Q: What does r2SCAN ΔSCF give for a defect pair of H in an interstitial position and H in an interstitial position in zircon-type HfO4Si (charge -2, atom: Hf with 8 O at 2.10 to 2.33 Å, 2.9 Å from the defect) (remark: such values missed their lab check, which had only other elements; the frozen core may make Hf's shifts 10 to 20% too large)?
A: The ΔBE(Hf 4f) vs. defect-free bulk is -0.95 eV, the initial-state term of ΔEB(Hf 4f) (defective minus perfect crystal) is -0.91 eV and the ΔEB(Hf 4f) due to final-state effects (vs. the pristine host) is -0.04 eV.

Q: What does r2SCAN ΔSCF give for a Hf atom (bonded to 7 O at 2.05 to 2.40 Å; 2.5 Å from the defect's centre; 3.5 Å into the amorphous HfO2 from the electrode's outer plane) at an O vacancy (2.1 Å into the amorphous HfO2 from the electrode's outer plane) in a stack of a-HfO2 between two TiN(001) contacts (5.2 extra O/nm²) (remark: atoms' shifts narrowly missed their lab check; one small model of the interface; the stack has a lower, rebuilt form; a final state screened by an electron from the metal, up to 1 eV under the poorly screened one; the frozen core made Hf's shifts 21% too large in test molecules)?
A: The Hf 4f binding energy shift with respect to the same atom without the defect is -0.10 eV.

Task: estimate the r2SCAN ΔSCF result for a Ge substitutional on Hf in ordered Hf0.5Zr0.5O2 in Pc, No. 7 (polar orthorhombic phase, Hf and Zr in alternate (001) planes, charge 0, atom: Hf with 7 O at 2.01 to 2.30 Å, 3.7 Å from the defect) (remark: such values missed their lab check, which had only other elements; the frozen core may make Hf's shifts 10 to 20% too large).
Answer: ΔBE(Hf 4f) vs. defect-free bulk -0.28 eV, initial-state term of ΔEB(Hf 4f) (defective minus perfect crystal) -0.30 eV and ΔEB(Hf 4f) due to final-state effects (vs. the pristine host) 0.02 eV

Q: What does PBEsol ΔSCF on r2SCAN geometries give for Ni in an interstitial position in monoclinic HfO2 in P21/c, No. 14 (charge 0, atom: Hf with 7 O at 2.05 to 2.32 Å and 1 Ni at 2.59 Å, 2.6 Å from the defect) (remark: such values missed their lab check, which had only other elements; the frozen core may make Hf's shifts 10 to 20% too large)?
A: The ΔBE(Hf 4f) vs. defect-free bulk is -0.41 eV.

Q: What does PBEsol ΔSCF on HSE06 geometries give for a Hf atom (bonded to 7 O at 2.04 to 2.28 Å; 2.5 Å from the defect's centre; 1.4 Å into the orthorhombic Hf0.5Zr0.5O2 from the interface) at an O vacancy (charge 0; 0.7 Å into the amorphous SiO2 from the interface) in a stack of orthorhombic Hf0.5Zr0.5O2(100) on amorphous SiO2 (remark: atoms' shifts narrowly missed their lab check; one small model of the interface; the alloy is an ordered stand-in; atoms move off their sites; the frozen core made Hf's shifts 21% too large in test molecules)?
A: The Hf 4f binding energy shift with respect to the same atom without the defect is -0.18 eV, the initial-state contribution to the Hf 4f core-level shift relative to the same atom without the defect is -0.20 eV and the ΔEB^final(Hf 4f), screening term only, vs. the same atom without the defect is 0.02 eV.